the gas-phase reaction [GaMe2I]2 → 2 GaMe2I by ωB97M-V//PBE0-D3(BJ) → dissociation enthalpy at 298 K 92.1 kJ/mol, Gibbs energy of reaction at 298 K and 1 bar 38 kJ/mol, Gibbs energy of reaction at 500 K and 1 bar 0.0 kJ/mol, Gibbs energy of reaction at 700 K and 1 bar -37 kJ/mol
initially bare Al(111), after adsorbing 10.9 S per nm², removal of one surface atom as Al(g), 0.83 nm² cell by r2SCAN+rVV10 (remark: not checked against measurements; a rebuilt layer, which a real surface needn't reach; an upper bound) → removal energy (at the easiest site found, with any ligands taken from the surface) 4.42 eV
H-terminated Si(100)-(2×1) (one H per dimer atom), band of the rock of CH3 bonded to N (the 3rd highest in wavenumber of 3 such; 4 modes per cell) at the reacting site after the step Si-H* + HfCp(NMe2)3 → Si-Hf(C5H5)(NMe2)2* + HNMe2, 1.2 nm² cell by rev-vdW-DF2 (remark: not checked against measurements; the product may have lower forms) → infrared intensity (per cell, field normal to the surface) 1.1 km/mol
amorphous In-Ga-Zn oxide (In:Ga:Zn = 1:4:1), In atom (bonded to 5 O; 3.10 Å from the defect) at interstitial H (charge +1; as a hydroxyl; nearest metals Ga at 2.5 Å, In at 2.7 Å, Ga at 2.8 Å, In at 3.1 Å and Ga at 3.2 Å) by r²SCAN (remark: such values missed their lab check, which had only other elements; a learned potential made the glass) → quadrupole coupling C_Q of ¹¹⁵In -203 MHz, field-gradient asymmetry η 0.51
wurtzite BeO [P63mc], B on O's site by DD-RSH-CAM (remark: the host's gap may be too wide) → transition level above valence band (0/-1) 6.84 eV, transition level below conduction band (0/-1) 4.83 eV, transition level above valence band (-1/-2) 7.99 eV, transition level below conduction band (-1/-2) 3.69 eV, transition level above valence band (-2/-3) 8.72 eV, transition level below conduction band (-2/-3) 2.96 eV
bcc lithium, averaged over orientations, single crystal with fully diffuse surfaces by r2SCAN + a Boltzmann size-effect model (remark: not checked against measurements) → square-wire resistivity at 295 K (5 nm wide) 30.7 μΩ cm, square-wire resistivity at 295 K (10 nm wide) 20.6 μΩ cm, square-wire resistivity at 295 K (20 nm wide) 15.3 μΩ cm, square-wire resistivity at 295 K (50 nm wide) 12.0 μΩ cm
wurtzite ZnO containing 41.7 at.% beryllium relative to total cations, stress-free, one quasi-random Zn28Be20O48 cell by r2SCAN+rVV10 (remark: this method missed its lab check) → optical permittivity perpendicular to c 3.64, optical permittivity along c 3.73
β-Si3N4(0001) passivated by 6.0 NH2 and 6.0 NH per nm², etch step (*N)SiF3 + HF(g) + NH3(g) → *NH + NH3(g) + SiF4(g) (HF breaking the last Si-N back bond, with NH3 as the proton's relay; once the site has reacted with 2 HF; the site also has a dative bond), 1.50 nm² cell by ωB97M-V//r2SCAN+rVV10 with a CCSD(T) cluster correction (remark: r2SCAN+rVV10 missed its lab check on barriers; the reference surface relaxed to a lower form) → activation barrier (from the adsorbed state) 0.95 eV, transition-state energy (relative to the separated reactants) -0.14 eV, reverse barrier (from the adsorbed products) 1.69 eV, overall barrier (largest rise from any state to a later one, desorption included) 1.20 eV
anion-doped polar o-ZrO2 with 6.25% of the anion sites occupied by N and 3.12% of the O sites vacant as charge compensation, stress-free, Zr32O58N4 cell by HSE (remark: not checked against measurements; the polar phase is strongly distorted; a more distorted form of the stress-free polar phase is lower) → Hill bulk modulus 214 GPa, Hill shear modulus 98 GPa
hexagonal La2O3 with a bare (0001) surface, surface O atom (bonded to 2 La, and to Hf of the adsorbate; 0.9 Å above the adsorbate-free surface's top heavy atom) beside the adsorbed product of the step HfCl4 → HfCl3* + Cl*, coverage 0.83 per nm² by r2SCAN+rVV10 (remark: the product may have lower forms) → shortest bond length O-La 2.54 Å, longest bond length O-La 2.69 Å, bond length O-Hf (to the adsorbate) 1.91 Å
amorphous InGaZnO4 of low density (5.53 g/cm³), Zn atom (bonded to 4 O; 2.87 Å from the defect) at interstitial H (charge -1; as H on metal; nearest metals Ga at 1.6 Å, In at 2.5 Å, In at 2.5 Å, Zn at 2.6 Å and Ga at 2.6 Å) by r²SCAN (remark: such values missed their lab check; a learned potential made the glass; usually not the lowest form at this charge; the sign means little, as η is near 1) → quadrupole coupling C_Q of ⁶⁷Zn -22.6 MHz, field-gradient asymmetry η 0.98
interface model of monoclinic HfO2(001) on a-SiO2, Hf atom (bonded to 7 O at 2.05 to 2.27 Å; 2.6 Å from the defect's centre; 1.0 Å into the monoclinic HfO2 from the interface) at an O vacancy with added 2 H (charge +4; 0.9 Å into the amorphous SiO2 from the interface) in a stack by HSE (remark: one small model of the interface; includes a wider rearrangement of the stack; atoms move off their sites; the passivant doesn't stay bonded at the defect; the defect has rebonded away from its first site) → intrinsic-atomic-orbital (IAO) charge of Hf (ground state) 1.64 e
carbon [Fd-3m, No. 227], substitutional Cl atom (Cl(C)), charge -1, 2 unpaired electrons, no free-carrier scattering, 1e20 defects/cm³ by r2SCAN + T-matrix and Boltzmann transport (remark: this method missed its lab check on dopants that give free carriers; leaves out scattering by the defect's spin or reorientation) → mean phonon-defect scattering rate from the mass change alone (4 THz) 0.18 ns⁻¹, mean phonon-defect scattering rate from the mass change alone (6 THz) 1.1 ns⁻¹, mean phonon-defect scattering rate from the mass change alone (8 THz) 5.0 ns⁻¹, mean phonon-defect scattering rate from the mass change alone (12 THz) 82 ns⁻¹, mean phonon-defect scattering rate from the mass change alone (16 THz) 140 ns⁻¹, mean phonon-defect scattering rate from the mass change alone (24 THz) 68 ns⁻¹
AlHF(a) → AlH(a) + F(a) on IrAl(110)-Al/Ir by RPBE//rev-vdW-DF2 (remark: a bond is so stretched that an adsorbate may be little more than its pieces) → activation barrier from the adsorbed reactant 1.71 eV
clean Pt(111), one impact of a neutral 6.8 eV Xe atom, incident at 45° from the normal, on a line that passes 1.61 Å from Pt at the top and 1.20 Å from Pt at the top, slab at 0 K, depths below the host's highest atom, negative above it by r2SCAN molecular dynamics (remark: one trajectory, not a mean) → distance from the projectile to its nearest atom (at 108.4 fs) 2.32 Å, distance from the projectile to its nearest atom (at 133.7 fs) 2.50 Å, distance from the projectile to its nearest atom (at 187.5 fs) 2.77 Å, distance from the projectile to its nearest atom (at 239.9 fs) 3.11 Å, distance from the projectile to its nearest atom (at 316.7 fs) 4.14 Å, distance from the projectile to its nearest atom (at 368.3 fs) 4.65 Å
dissociation of adsorbed AlH2 into AlH* and H* on Al-terminated Al3Ti(110) by rev-vdW-DF2 (remark: this method missed its lab check) → activation barrier from the adsorbed reactant 0.30 eV
dissociation of adsorbed CHCHO into adsorbed C2H2 and O on Ru(10-15) by rev-vdW-DF2 (remark: not checked against measurements) → reaction energy (each species adsorbed separately) -1.10 eV
gas-phase dissociative electron attachment e⁻ + Si(vinyl)Cl → SiCl + C2H3⁻ by ωB97M-V//ωB97X-D3(BJ) (remark: not checked against measurements) → thermochemical threshold energy at 0 K 2.96 eV
Σ9(771)/(-5-57)[1-10] asymmetric tilt grain boundary of fcc copper by GGA-PBEsol (remark: the same calculation in r2SCAN missed its lab check; a lower structure may exist; may depend on the cell's size) → grain boundary energy 0.855 J/m²
an isolated pair of neutral Ne and Ag atoms, lowest electronic state found, head-on collision, by centre-of-mass energy by scalar-relativistic PBE0 (remark: not checked against measurements) → distance of closest approach (at 1000 eV) 0.4884 Å, distance of closest approach (at 3000 eV) 0.3203 Å
rutile-type TiO2 with 1 substitutional Sc on the Ti sublattice and 1 interstitial H per 16-formula-unit cell, lowest arrangement found, stress-free, space group P1, the ideal rutile cell's axes a ≤ b, single domain at 0 K and fixed strain by r2SCAN+rVV10 with PBEsol's Born charges and ε∞ (remark: this method missed its lab check; the rutile cell can't hold a distortion that may lower it; functionals disagree on how polar it is; the cell is polar, so this may be a frozen ferroelectric's response; undoped rutile TiO2 comes out much too soft) → permittivity between fields of ±1 MV/cm (along c) 240, polarization induced by 1 MV/cm (along c, in the stiffer sense) 16.99 μC/cm², energy density stored at 1 MV/cm (along c, in the stiffer sense) 7.48 J/cm³, polarization induced by 1 MV/cm (along c, in the softer sense) 25.40 μC/cm², energy density stored at 1 MV/cm (along c, in the softer sense) 10.39 J/cm³
O adsorbed on clean W(110), coverage 10.6 nm⁻², reaction O(g) → O(surface), 0.85 nm² cell by RPBE//r2SCAN+rVV10 (remark: r2SCAN+rVV10 missed its lab check) → mean reaction energy (from zero up to this coverage) -6.58 eV
Nb [Im-3m], off-center F on Nb's site by RPBE + defect scattering theory → residual resistivity in the dilute limit 5.86 μΩ cm per at.%
amorphous ZrF4, top Zr atom (originally bonded to 6 F) carrying 1 hfac (the surface has 1 F fewer), 1.39 nm² cell by r2SCAN+rVV10 (remark: one site of one small amorphous model) → Bader charge of the Zr atom 2.86 e, total Bader charge of the ligands -0.65 e, outward displacement of the Zr atom 0.20 Å, length of the Zr atom's shortest bond to the surface 2.15 Å, number of the Zr atom's remaining bonds to the surface 5
H-precovered Si0.75Ge0.25(001)-(2×1), reaction site excepted, under −1.0% epitaxial strain to match Si, reaction Si2H6(g) → SiH3* + SiH3* (dissociative adsorption) at the two atoms of one dimer (bare Si and bare Si), 2.36 nm² cell by HSE06-D3(BJ)//r2SCAN+rVV10 (remark: not checked against measurements; one random arrangement of the alloy) → adsorption energy before reaction (negative if bound) -0.64 eV, reaction energy (from the separated reactants to the product) -2.85 eV
silver [Fm-3m, No. 225], substitutional S atom (S(Ag)) by RPBE (remark: not checked against measurements) → formation energy relative to that of S's most stable site 0.00 eV
an isolated pair of neutral He and Hg atoms, lowest electronic state found, head-on collision, by centre-of-mass energy by scalar-relativistic MP2 (remark: not checked against measurements) → distance of closest approach (at 1000 eV) 0.3081 Å, distance of closest approach (at 3000 eV) 0.1873 Å
the gas-phase reaction ZnF2 + NH3 → ZnF(NH2) + HF by PBE0-D3(BJ) (remark: not checked against measurements) → reaction enthalpy at 298 K 35.3 kJ/mol, reaction entropy at 298 K and 1 bar 12 J/(mol K)
Ni2SrP4 [Fddd, No. 70], r2SCAN structure, axes a < b < c by r2SCAN with spin–orbit coupling + Boltzmann transport with a constant mean free path (remark: the same calculation in r2SCAN missed its lab check) → ordinary weak-field Hall coefficient at 295 K (negative if electron-like) (field along a) 0.711 ×10⁻¹⁰ m³/C, ordinary weak-field Hall coefficient at 295 K (negative if electron-like) (field along b) -4.15 ×10⁻¹⁰ m³/C, ordinary weak-field Hall coefficient at 295 K (negative if electron-like) (field along c) 0.487 ×10⁻¹⁰ m³/C, ordinary weak-field Hall coefficient at 295 K (negative if electron-like) (averaged over directions) -0.985 ×10⁻¹⁰ m³/C
reaction Rh(acac)(cod)* → Rh(cyclo[CH2CH2CHCHCH2CHCHCH])(acac)* + H* on Rh(111) precovered with 1.3 acac per nm², 1.57 nm² cell, acac: acetylacetonate, cod: 1,5-cyclooctadiene by harmonic transition-state theory on RPBE//rev-vdW-DF2 (remark: may be too fast, as any rise to the separated fragments isn't counted; the reactant is unbound in this method, so this means little) → log10 of the forward rate constant in s⁻¹ (200 °C) 1.5, log10 of the forward rate constant in s⁻¹ (300 °C) 3.5, log10 of the forward rate constant in s⁻¹ (400 °C) 4.9
α-alumina [R-3c, No. 167], Re at the Al position (Re(Al)), charge +1, 3 unpaired electrons, no free-carrier scattering, 1e20 defects/cm³, averaged over directions by r2SCAN + T-matrix and Boltzmann transport (remark: this method missed its lab check on dopants that give free carriers; the defect's scattering is probably a little low; leaves out scattering by the defect's spin or reorientation; may not be converged in the phonon mesh) → lattice thermal conductivity at 300 K (with only the defect's force-constant change) 35.8 W/(m K)
Al3Hf3C5 [P63/mmc, No. 194], r2SCAN structure by HSE06 + Boltzmann transport with a constant mean free path (remark: the same calculation in r2SCAN missed its lab check; so anisotropic that a polycrystal's value can lie far from the mean; numerically unsure, as it hardly conducts in one direction) → ordinary weak-field Hall coefficient at 295 K (negative if electron-like) (field along a) -4.24 ×10⁻¹⁰ m³/C, ordinary weak-field Hall coefficient at 295 K (negative if electron-like) (field along c) -6.36 ×10⁻¹⁰ m³/C, ordinary weak-field Hall coefficient at 295 K (negative if electron-like) (averaged over directions) -4.95 ×10⁻¹⁰ m³/C